At the r2SCAN on r2SCAN+rVV10 geometries level, a surface Si atom (bonded to 3 Co and Si, and to N of the adsorbate; 0.1 Å above the adsorbate-free surface's top heavy atom; one of 2 alike) beside intact adsorbed ZrCp(NMe2)3 on clean Si-Co-Si trilayer-terminated CoSi$_2$(111) (adsorption density 0.91 nm⁻²) shows a Bader charge of Si (ground state) of 0.94 e and a Bader charge of Si (with the core hole, counting its charge) of 0.07 e.